DFT results

| crystal | case | functional | remark | thermochemical threshold energy at 0 K [eV] |
|---|---|---|---|---|
| gas-phase dissociative ionization e⁻ + BMe2(NH2) → BMe(NH2)⁺ + CH3 + 2 e⁻ | - | CCSD(T)//ωB97X-D3(BJ) | not checked against measurements | 10.54 |
| gas-phase ion-pair formation e⁻ + Ir(EtCp)(C2H4)2 → Ir(C2H4)2⁺ + EtCp⁻ + e⁻ | - | PBE0-D3(BJ)//ωB97X-D3(BJ) | not checked against measurements; a ground state's spin is unsure | 9.60 |
| gas-phase DEA reaction e⁻ + PtS → Pt + S⁻ | - | B2GP-PLYP-D3(BJ)//ωB97X-D3(BJ) | not checked against measurements; includes a large, rough spin-orbit shift; a ground state's spin is unsure | 2.12 |
| ion-pair dissociation of gaseous Ru(NH2) into Ru⁺ and NH2⁻ by electron impact | - | B2GP-PLYP-D3(BJ)//ωB97X-D3(BJ) | not checked against measurements; an atom's spin-orbit lowering may be too small | 9.15 |
| dissociative electron ionisation of an isolated TiF2(NH2) molecule into TiF2⁺, neutral NH2 and 2 outgoing electrons | - | PBE0-D3(BJ)//ωB97X-D3(BJ) | not checked against measurements | 11.92 |
| reaction SeH(NCO)(g) + e⁻ → Se(NCO)⁺(g) + H(g) + 2e⁻ | - | PBE0-D3(BJ)//ωB97X-D3(BJ) | not checked against measurements | 11.88 |
| the gas-phase ion-pair formation e⁻ + GeHMe2Cl → GeHMeCl⁺ + CH3⁻ + e⁻ | - | PBE0-D3(BJ)//ωB97X-D3(BJ) | not checked against measurements | 10.80 |
| gas-phase dissociative ionization e⁻ + HNsBu2 → CH3CH2CH(CH3)NHC(CH3)CH2CH3⁺ + H + 2 e⁻ | parent molecule: di-sec-butylamine | PBE0-D3(BJ)//ωB97X-D3(BJ) | - | 8.29 |
| the gas-phase dissociative electron attachment e⁻ + AlH(NHtBu) → Al(NHtBu) + H⁻ | - | ωB97M-V//ωB97X-D3(BJ) | not checked against measurements | 0.86 |
| electron-attachment-induced OH loss from gas-phase BCl2(OH) giving BCl2⁻ | - | r2SCAN-D4//ωB97X-D3(BJ) | not checked against measurements | 4.94 |
| the gas-phase dissociative ionization e⁻ + thd → (CH3)3CCCHC(O)C(CH3)3 + O⁺ + 2 e⁻ | parent molecule: the neutral radical of the 2,2,6,6-tetramethyl-3,5-heptanedionato ligand | ωB97M-V//ωB97X-D3(BJ) | not checked against measurements | 19.19 |
| electron ionization of gaseous Si2H5(NiPr2) with neutral loss of NiPr2 to leave Si2H5⁺ and 2 free electrons | parent molecule: (diisopropylamino)disilane | ωB97M-V//ωB97X-D3(BJ) | not checked against measurements | 11.18 |
| F⁻ production by DEA to gas-phase CFI2 with CI2 as the neutral fragment | - | PBE0-D3(BJ)//ωB97X-D3(BJ) | not checked against measurements | 1.21 |
| F⁺ fragment ion production via e⁻ + ZrOF → ZrO + F⁺ + 2e⁻ in the gas phase | - | B2GP-PLYP-D3(BJ)//ωB97X-D3(BJ) | not checked against measurements; a ground state's spin is unsure | 23.67 |
| gas-phase ion-pair formation e⁻ + GaBr3(NCMe) → GaBr2(NCMe)⁺ + Br⁻ + e⁻ | NCMe: acetonitrile | B2GP-PLYP-D3(BJ)//ωB97X-D3(BJ) | not checked against measurements | 6.73 |
| H⁺ fragment ion production via e⁻ + Ni(O)H → NiO + H⁺ + 2e⁻ in the gas phase | - | r2SCAN-D4//ωB97X-D3(BJ) | not checked against measurements; a ground state's spin is unsure | 15.65 |
| the gas-phase dissociative electron attachment e⁻ + SiH3(tBu) → SiH3 + tBu⁻ | - | CCSD(T)//ωB97X-D3(BJ) | not checked against measurements | 3.39 |
| reaction InCl2I(g) + e⁻ → InClI⁺(g) + Cl(g) + 2e⁻ | - | PBE0-D3(BJ)//ωB97X-D3(BJ) | not checked against measurements | 11.30 |
| gas-phase ion-pair formation e⁻ + BCl2(StBu) → BCl(StBu)⁺ + Cl⁻ + e⁻ | - | ωB97M-V//ωB97X-D3(BJ) | not checked against measurements | 7.78 |
| F⁺ fragment ion production via e⁻ + HCOF → HCO + F⁺ + 2e⁻ in the gas phase | - | ωB97M-V//ωB97X-D3(BJ) | not checked against measurements | 22.59 |
| gas-phase ion-pair formation e⁻ + PH2(NEtMe) → PH(NEtMe)⁺ + H⁻ + e⁻ | - | PBE0-D3(BJ)//ωB97X-D3(BJ) | not checked against measurements | 9.07 |
| gas-phase ion-pair formation e⁻ + CuCp(PH3) → Cu(PH3)⁺ + Cp⁻ + e⁻ | - | B2GP-PLYP-D3(BJ)//ωB97X-D3(BJ) | not checked against measurements | 7.77 |
| reaction PbH2(g) + e⁻ → PbH⁻(g) + H(g) | - | PBE0-D3(BJ)//ωB97X-D3(BJ) | not checked against measurements | 1.19 |
| O⁺ fragment ion production via e⁻ + GeO(OH)2 → Ge(OH)2 + O⁺ + 2e⁻ in the gas phase | - | ωB97M-V//ωB97X-D3(BJ) | not checked against measurements | 17.11 |